First-principles data

amorphous InGaZnO4, In atom (with a share of the trapped electrons; neighbours O at 2.14, 2.17, 2.18 and 2.23 Å; nearest metal In at 2.70 Å; 1.75 Å from the defect) at an O vacancy (charge 0; the missing O was bonded to 2 In and 1 Zn; nearest metals In at 1.8 Å, In at 1.8 Å, Zn at 2.9 Å, Zn at 3.4 Å and Ga at 3.6 Å); LAK on r2SCAN geometries (remark: such values missed their lab check, which had only other elements; a learned potential made the glass); quadrupole coupling C_Q of ¹¹⁵In: -163 MHz; field-gradient asymmetry η: 0.47
decomposition of adsorbed Al(N(CH₃)₂)Cl₂ to surface-bound Al(N(CH₃)₂)Cl and one Cl adatom on the Al-terminated (110) surface of Al₃Ta; r2SCAN+rVV10//rev-vdW-DF2 (remark: the same calculation in rev-vdW-DF2 missed its lab check; the top lies below the separated reactants or products); activation barrier from the adsorbed reactant: 0.53 eV; energy of the transition state relative to the gas-phase reactant: -2.38 eV